Computed values

When Fe3Al (Fm-3m) (at 5 GPa) is calculated with DFT (PBEsol) (remark: doubtful: the average over energy may be far from the value at the Fermi level itself, and can even change the other way), the density of states within about 0.2 eV of the Fermi level is 0.906 states/eV per atom and the spin polarisation near the Fermi level is -23.44 %.